First-principles data

| crystal | space group | theory | exfoliation energy [meV/Å²] |
|---|---|---|---|
| tantalum sulfide (Ta7S12) | C2/m | r2SCAN+rVV10 | 27.09 |